compound	symmetry	method	remark	energy relative to the composition-weighted average of AuAg4In and AuAg4Sn in their C2/m forms [meV per atom]
Au2Ag8InSn	P-1	vdW-DF2	doubtful: it includes the strain energy of another functional's geometry	1.681